First-principles data

compound  system  functional  remark  Hf 4f7/2 binding energy shift relative to the substrate peak [eV]
clean monoclinic HfO$_2$(001) surface  surface Hf atom (bonded to 6 O and H; 1.2 Å below the adsorbate-free surface's top heavy atom) beside intact adsorbed SiH4, coverage 0.95 per nm²  PBEsol ΔSCF on r2SCAN+rVV10 geometries  its lab check passed, but had no case like this; the surface is metastable, as it has a lower form; at best metastable, as a reacted form is lower; a bond of the surface opens; less sure for a transition metal in a compound  0.08